Computed values

Compound & Symmetry & Case & Theory & Result & measured \\
\hline
orthorhombic Zn$_{2}$CoMn$_{9}$N$_{12}$ & Fmmm, #69 & - & r2SCAN, harmonic & lowest zone-center optical phonon frequency from r2SCAN (imaginary modes shown as negative) 129 1/cm; highest Γ-point phonon frequency without LO-TO splitting (r2SCAN) 627 1/cm; lowest cell-doubling phonon frequency (r2SCAN, negative if imaginary) 75 1/cm; r2SCAN most negative phonon frequency (0 if no imaginary modes) 0 1/cm; r²SCAN maximum phonon frequency ω$_{max}$ 629 1/cm; phonon DOS centroid (r2SCAN) 326 1/cm & - \\
CoTiSe & R3m & - & r2SCAN & bulk elastic modulus 97 GPa & - \\
tetragonal TaO(AsO$_{4}$) & P4/n, #85 & - & r2SCAN & ΔH$_{f}$ -2.21 eV per atom & - \\
monoclinic Sc$_{4}$SbSeBr$_{4}$ & P2/m, #10 & - & r2SCAN & width of the photon-energy range with indefinite permittivity 0.78 eV; C* 37; CIE 1976 lightness (L*) 45; a* 37; colour coordinate b* -3; smallest principal plasma frequency ħω_p 0.35 eV & - \\
Tc2GaAlSi2 & P4mm, no. 99 & - & r2SCAN & ρ 7.20 g cm⁻³; E$_{compound}$ − E$_{competing}$ phases -7 meV per atom; cohesive energy of the solid 5.31 eV per atom & - \\
monoclinic Na$_{4}$NbO$_{4}$ & P2/c, #13 & - & r2SCAN & ρ 3.27 g cm⁻³; E$_{compound}$ − E$_{competing}$ phases 42 meV per atom; cohesive energy of the solid 4.58 eV per atom; DOS at E$_{F}$ 0.05 per eV per atom & - \\
hexagonal CeOBr$_{2}$ & P6$_{3}$/mmc, #194 & - & HSE06+D3 & calculated band gap E$_{g}$ 2.03 eV & - \\
Be16BC7 & Fm-3m & spin-orbit: if heavy & r2SCAN & 300 K resistivity of 8-nm-wide square nanowires from r2SCAN, corrected for spin-orbit interaction where applicable 40.6 μΩ cm & - \\
Sc7Ti4N12 & P-1 & (013) surface & r2SCAN & surface energy γ 1.30 J/m2 & - \\
monoclinic LiTi$_{3}$O$_{4}$ & C2/m, #12 & start: r²SCAN & G0W0 from r2SCAN & hot-electron lifetime at 2 eV (G0W0) 2.6 fs; G0W0 electron inelastic mean free path at 2 eV 0.3 nm; inelastic lifetime τ of 2 eV holes in the G0W0 approximation 1.7 fs; hot-hole inelastic mean free path λ$_{h}$ at 2 eV from one-shot GW 0.7 nm; G0W0 electron inelastic mean free path at 5 eV 0.3 nm & - \\
orthorhombic La$_{3}$Ru$_{4}$Ir$_{4}$B$_{6}$ & Fmmm, #69 & - & r2SCAN & ρ 11.43 g cm⁻³; E$_{compound}$ − E$_{competing}$ phases 7 meV per atom; cohesive energy of the solid 6.71 eV per atom; DOS at E$_{F}$ 0.35 per eV per atom & - \\
orthorhombic Sc$_{3}$Se$_{4}$ & Cmmm, #65 & - & r2SCAN & net spin moment 0.00 μB/atom & - \\
1T-germanium disulfide & - & carriers: electrons & PBEsol, with HSE06's band energies & percentage of n-type resistivity due to acoustic-phonon scattering, rounded to the nearest 5% 15 %; n-type density-of-states effective mass from HSE06 bands 1.55 m0 & - \\
Sc6Ti2O13 & Amm2 & - & LDA & bulk elastic modulus 167 GPa & - \\
monoclinic Li$_{3}$Se$_{4}$ & C2/m, #12 & - & r2SCAN+D4 & calculated band gap E$_{g}$ 0.51 eV & - \\
trigonal Al$_{4}$V$_{2}$O$_{11}$ & P321, #150 & - & r2SCAN+D4 & V/N 10.9 Å^3/atom & - \\
KTa(BO3)2 & R-3c & no spin & r2SCAN & ΔH$_{f}$ -2.77 eV per atom & - \\
rhombohedral aluminum monotelluride (AlTe) & R3m, #160 & - & r2SCAN+rVV10 & ρ 4.09 g cm⁻³; E$_{compound}$ − E$_{competing}$ phases 3 meV per atom; cohesive energy of the solid 3.55 eV per atom & - \\
monoclinic Cs$_{5}$ScWO$_{4}$(BO$_{3}$)$_{2}$ & P2$_{1}$, #4 & - & r2SCAN & V/N 24.8 Å^3/atom & - \\
Bi4CdS7 & P-3m1 & - & r2SCAN+rVV10 & ρ 6.47 g cm⁻³; E$_{compound}$ − E$_{competing}$ phases 32 meV per atom; cohesive energy of the solid 3.23 eV per atom & - \\
Ge3As4 & I-42m & - & r2SCAN & ρ 5.23 g cm⁻³; E$_{compound}$ − E$_{competing}$ phases 60 meV per atom; cohesive energy of the solid 3.30 eV per atom & - \\
Cs2Ba4Zn5Sn29 & R3 & temperature: 300 & r2SCAN+rVV10 & maximum directional lattice thermal conductivity at 300 K from the Boltzmann transport equation with r2SCAN 0.56 W/m·K; directionally averaged lattice thermal conductivity κ$_{l}$ at 300 K for a monoisotopic composition (Peierls–Boltzmann equation, r2SCAN) 0.55 W/m·K; relative weight of four-phonon processes in the scattering of heat-conducting phonons at 300 K (r2SCAN Boltzmann transport) 19.0 %; thermal-conductivity-weighted median phonon mean free path at 300 K from r2SCAN BTE calculations 13.2 nm; κ$_{L}$ along a at 300 K (BTE, r2SCAN) 0.56 W/m·K; lattice thermal conductivity along the b axis at 300 K (BTE, r2SCAN) 0.56 W/m·K & - \\
monoclinic MnIrP$_{8}$ & C2/c, #15 & - & PBEsol & bulk elastic modulus 160 GPa & - \\
CsMgBr3 & Pm-3m, no. 221 & temperature: 600, bands: hse06, doping: 21 & Boltzmann transport with scattering in proportion to the density of states (r2SCAN's bands fitted to HSE06's, with spin-orbit coupling) & thermopower at 600 K for hole doping of 10²¹ cm⁻³ in the DOS scattering model 93 uV/K & - \\
MgMnSi & Pnma & - & r2SCAN & ρ 3.62 g cm⁻³; E$_{compound}$ − E$_{competing}$ phases 60 meV per atom; cohesive energy of the solid 3.43 eV per atom; DOS at E$_{F}$ 0.25 per eV per atom & - \\
Nd3AlSe6 & Cmc21 & - & r2SCAN, on the structure from HSEsol & ion-clamped dielectric constant from the r2SCAN meta-GGA 6.73 & - \\
rhombohedral SrCa$_{2}$Zn$_{4}$ON$_{4}$ & R3m, #160 & - & r2SCAN & net spin moment 0.00 μB/atom & - \\
Bi4Ti4O13Se & I-4 & - & r2SCAN+rVV10 & ΔH$_{f}$ -2.23 eV per atom & - \\
cubic TiIr$_{2}$Zn & Fm$\bar{3}$m, #225 & element: Zn & r2SCAN, harmonic & 1D u$_{rms}$(Zn) at 298 K (r2SCAN) 0.066 Å & - \\
monoclinic LaCuO$_{3}$ & C2/m, #12 & - & r2SCAN+U & elastic shear modulus 51 GPa; Young's modulus 133 GPa & - \\
triclinic MoO$_{3}$·H$_{2}$O & P1, #1 & - & r2SCAN+rVV10 & ρ 3.55 g cm⁻³; E$_{compound}$ − E$_{competing}$ phases 22 meV per atom; cohesive energy of the solid 4.79 eV per atom & H2MoO4 (phase not stated): density = 3.112 g/cm³ \\
monoclinic SnGeS$_{2}$ & P2$_{1}$, #4 & - & HSE06, on the structure from r2SCAN+rVV10 & HSE06 electronic dielectric constant 8.96 & - \\